Computed values

## Ta substituting for Ti in amorphous TiB2, averaged over sites
r2SCAN meta-GGA results
remark: a learned potential made the glass
Bader charge of Ta: 1.26 e
atomic volume of Ta from Bader analysis: 13.4 Å^3
atomic magnetic moment of Ta: 0 μB
nearest-neighbor distance of Ta: 2.29 Å

## added Ta atom in a-Ir45Ta55, relaxed from the largest voids, site-averaged
r2SCAN meta-GGA results
remark: a learned potential made the glass
Ta Bader charge at the local minimum: 0.76 e
volume enclosed by the zero-flux surfaces around Ta at its equilibrium site: 15.0 Å^3
m_Ta at the local minimum: 0 μB
relaxed NN distance around Ta: 2.52 Å